DFT results

* α-quartz silica, pair made of a Zr atom occupying a Si lattice site and a Zr atom occupying a Si lattice site, charge -1, spin 1/2, about C1 symmetry, nucleus: Zr with 4 O at 1.97 to 1.99 Å, part of the defect and with the most spin: DD-PBE0 on HSE06 geometries (remark: a lower, rearranged state exists) Voronoi spin population of the atom 0.433 electrons
* cubic Y2O3 (Ia-3), Al on Y's site next to Al on Y's site, charge -1, spin 1/2, on the Y site with 6 O at a mean 2.28 Å and the Y site with 6 O at a mean 2.28 Å, about C1 symmetry, nucleus: Y with 6 O at 2.23 to 2.39 Å, 3.76 Å from the atom with the most spin: HSE Voronoi spin population of the atom 0.180 electrons, net s-electron spin within the atom's projector augmented-wave sphere 0.009 electrons, net p-electron spin within the atom's projector augmented-wave sphere 0.031 electrons, N<sub>d</sub>↑ − N<sub>d</sub>↓ in the atom's PAW sphere 0.075 electrons, f-projected spin magnetization within the atom's PAW sphere 0.004 electrons
* diamond cubic silicon (Fd-3m, #227), pair made of a vanadium interstitial and a substitutional Au atom, charge -1, spin 3/2, about C3v symmetry, nucleus: Si with 4 Si at 2.32 to 2.36 Å, 4.81 Å from the atom with the most spin, mean of 3 alike: PBEsol on HSE06 geometries (remark: sensitive to the k-mesh) Voronoi spin population of the atom 0.027 electrons
* m-zirconia, Pd atom occupying a Zr lattice site, charge +1, spin 1/2, about C1 symmetry, nucleus: Zr with 7 O at 2.05 to 2.36 Å, 2.36 Å from the atom with the most spin: r²SCAN on HSE06 geometries (remark: a lower, rearranged state exists) Voronoi spin population of the atom -0.010 electrons
* 4H-silicon carbide (P6<sub>3</sub>mc, #186), Pt atom occupying a Si lattice site, 4H polytype, charge +1, spin 1/2, on the hexagonal site of Si, about Cs symmetry, nucleus: Si with 4 C at 1.86 to 1.88 Å, 3.15 Å from the atom with the most spin: HSE Voronoi spin population of the atom 0.013 electrons, net s-electron spin within the atom's projector augmented-wave sphere -0.001 electrons, net p-electron spin within the atom's projector augmented-wave sphere -0.001 electrons, N<sub>d</sub>↑ − N<sub>d</sub>↓ in the atom's PAW sphere 0.007 electrons
* HfO2 (Pca21), Mg on Hf's site next to Si on Hf's site, charge -1, spin 1/2, about C1 symmetry, nucleus: Hf with 7 O at 2.09 to 2.22 Å, 3.58 Å from the atom with the most spin: PBEsol on HSE06 geometries (remark: this charge is never the stable one; the electron may be partly the host's own) Voronoi spin population of the atom 0.001 electrons
* ordered Hf<sub>0.5</sub>Zr<sub>0.5</sub>O<sub>2</sub> (Pc, #7), pair made of a W atom occupying a Hf lattice site and a Mg atom occupying a Hf lattice site, polar orthorhombic phase, Hf and Zr in alternate (001) planes, charge -2, spin 1, about C1 symmetry, nucleus: W with 7 O at 2.02 to 2.29 Å, part of the defect and with the most spin: PBEsol on HSE06 geometries Voronoi spin population of the atom 1.373 electrons
* diamond-cubic Ge (Fd-3m), C on Ge's site next to N on Ge's site, at the measured lattice, charge -2, spin 1/2, about C1 symmetry, nucleus: Ge with 3 Ge at 2.49 to 2.54 Å, 3.22 Å from the atom with the most spin: PBEsol on HSE06 geometries (remark: probably depends on the cell's size) Voronoi spin population of the atom 0.102 electrons
* zinc-blende gallium phosphide (F-43m, #216), Ru atom occupying a Ga lattice site, charge -1, spin 1, about C3v symmetry, nucleus: P with 1 Ru at 2.27 Å and 3 Ga at 2.36 to 2.37 Å, 2.27 Å from the atom with the most spin: r²SCAN on HSE06 geometries (remark: the ground state is unsure) Voronoi spin population of the atom 0.022 electrons
* hexagonal lanthanum oxide (P-3m1, #164), pair made of a Hf atom occupying a La lattice site and a Hf atom occupying a La lattice site, charge +1, spin 1/2, about C1 symmetry, nucleus: La with 7 O at 2.39 to 2.63 Å, 4.01 Å from the atom with the most spin: DD-PBE0 on HSE06 geometries (remark: this charge is never the stable one) Voronoi spin population of the atom 0.005 electrons
* zinc-blende SiGe (F-43m), Ir on Si's site, an ordered alloy, charge 0, spin 1/2, about C3v symmetry, nucleus: Si with 4 Ge at 2.40 Å, 7.78 Å from the atom with the most spin, mean of 3 alike: r²SCAN on HSE06 geometries Voronoi spin population of the atom 0.011 electrons
* alpha-alumina (R-3c, #167), pair made of a Cu interstitial and a Ca atom occupying an Al lattice site, charge +2, spin 1, about C1 symmetry, nucleus: O with 4 Al at 1.90 to 2.13 Å and 1 Cu at 1.92 Å, 1.92 Å from the atom with the most spin: r²SCAN on HSE06 geometries Voronoi spin population of the atom 0.163 electrons
* wurtzite aluminum nitride, pair made of a H interstitial and a Hf atom occupying an Al lattice site, charge +1, spin 1/2, about Cs symmetry, nucleus: Al with 4 N at 1.88 to 1.90 Å, 3.63 Å from the atom with the most spin: HSE (remark: this charge is never the stable one) Voronoi spin population of the atom 0.004 electrons, net s-electron spin within the atom's projector augmented-wave sphere 0.001 electrons, net p-electron spin within the atom's projector augmented-wave sphere 0.001 electrons, N<sub>d</sub>↑ − N<sub>d</sub>↓ in the atom's PAW sphere 0.001 electrons
* zinc-blende gallium arsenide, pair made of a Ga vacancy defect and a S atom occupying an As lattice site, charge -1, spin 1/2, about Cs symmetry, nucleus: Ga with 4 As at 2.43 to 2.48 Å, 2.43 Å from the atom with the most spin, mean of 2 alike: PBEsol on HSE06 geometries Voronoi spin population of the atom 0.010 electrons
* rutile SnO2 (P42/mnm), Sc on Sn's site, charge +1, spin 1, about C2v symmetry, nucleus: Sn with 6 O at 2.00 to 2.18 Å, 2.18 Å from the atom with the most spin, mean of 2 alike: DD-PBE0 on HSE06 geometries Voronoi spin population of the atom -0.006 electrons
* wurtzite gallium nitride (P6<sub>3</sub>mc, #186), pair made of a Sc atom occupying a Ga lattice site and a Fe atom occupying a Ga lattice site, charge 0, spin 5/2, about C1 symmetry, nucleus: Fe with 4 N at 1.94 to 1.97 Å, part of the defect and with the most spin: HSE Voronoi spin population of the atom 4.119 electrons, net s-electron spin within the atom's projector augmented-wave sphere 0.017 electrons, net p-electron spin within the atom's projector augmented-wave sphere 0.091 electrons, N<sub>d</sub>↑ − N<sub>d</sub>↓ in the atom's PAW sphere 3.920 electrons